DFT results

## trigonal Na6H(CN2)2F (P-3m1)
HSE06, of the electrons alone, at long wavelengths results
birefringence: 0.243
refractive index: 1.587

## TlDyP2Se6 (P21)
r2SCAN, of the electrons alone results
birefringence: 0.047
refractive index: 2.743

## monoclinic mercury(II) tungstate (C2/c)
HSE06, of the electrons alone, at long wavelengths results
birefringence: 0.231
refractive index: 2.040

## NaGeAsTe3 (P3m1)
r2SCAN, of the electrons alone, at long wavelengths results
birefringence: 2.376
refractive index: 5.020

## cubic RbTlCl2 (Fm-3m)
r2SCAN, of the electrons alone, at long wavelengths results
birefringence: 0.000
refractive index: 1.903

## beta-diindium triselenide
r2SCAN, of the electrons alone, at long wavelengths results
birefringence: 0.022
refractive index: 3.195

## KPb2SbTe4 (P63/mmc)
r2SCAN, of the electrons alone results
birefringence: 1.400
refractive index: 3.971

## NaSnP (P63mc)
r2SCAN, of the electrons alone, at long wavelengths results
birefringence: 0.714
refractive index: 2.983

## tetragonal CdInGaSe4 (I-4)
r2SCAN, of the electrons alone, at long wavelengths results
birefringence: 0.075
refractive index: 2.611

## orthorhombic TlCuHfS3 (Cmcm)
r2SCAN, of the electrons alone, at long wavelengths results
birefringence: 0.375
refractive index: 3.000

## rhombohedral NaTa(BO3)2 (R-3)
HSE06, of the electrons alone, at long wavelengths results
birefringence: 0.238
refractive index: 1.760

## orthorhombic K2Be2TeS4 (Cmcm)
r2SCAN, of the electrons alone, at long wavelengths results
birefringence: 0.763
refractive index: 2.280

## hexagonal LiSrP (P63/mmc)
r2SCAN, of the electrons alone, at long wavelengths results
birefringence: 0.239
refractive index: 2.641

## wurtzite gallium(III) nitride (P63mc)
r2SCAN, of the electrons alone, at long wavelengths results
birefringence: 0.035
refractive index: 2.323
observed: refractive index = 2.6 (near the band-gap wavelength)

## trigonal W(BO3)2 (P-3)
r2SCAN, of the electrons alone results
birefringence: 0.444
refractive index: 2.011

## tetragonal NaBiSe2 (I41/amd)
r2SCAN, of the electrons alone, at long wavelengths results
birefringence: 1.875
refractive index: 4.471